Computed values

We ran r²SCAN on Cs3BaInSn3 (C2/c) and found that its volume is 43.8 Å^3/atom.
We ran r²SCAN on magnesium cobalt sulfide (MgCoS2) (R3m, #160) and found that its volume is 20.5 Å^3/atom.
We ran HSE06 on Ba2Tc3O8 (Cmmm) and found that its volume is 12.5 Å^3/atom.
When Y3MoN5 (P63mc) is calculated with r²SCAN, the volume is 15.1 Å^3/atom.
We ran r²SCAN on lanthanum palladium vanadium oxide (LaPd2VO6) (P42/nbc, #133) and found that its volume is 12.8 Å^3/atom.
We ran r²SCAN on osmium iridium boride (Os12Ir5B17) (P-6m2, #187) and found that its volume is 10.4 Å^3/atom.
We ran r²SCAN on magnesium tin phosphide (Mg6Sn5P12) (I-43m, #217) and found that its volume is 27.3 Å^3/atom.
We ran r²SCAN on copper germanide (CuGe3) (R-3m, #166) and found that its volume is 20.0 Å^3/atom.
When osmium niobium oxide (OsNbO4) (P-421m, #113) is calculated with r²SCAN, the volume is 11.2 Å^3/atom.
When Pt2TeO6 (P31m) is calculated with r²SCAN, the volume is 12.6 Å^3/atom.
We ran r²SCAN+rVV10 on LaTiSbS6 (Pnma, #62) and found that its volume is 23.5 Å^3/atom.
We ran r²SCAN on calcium zirconium oxide (CaZrO) (P4/nmm, #129) and found that its volume is 17.5 Å^3/atom.